{"compound": "ScYCS", "space_group": "R3m", "method": "LDA+SOC", "electronic DOS in a window of about ±0.2 eV centered on the Fermi energy [states/eV per atom]": 0.066}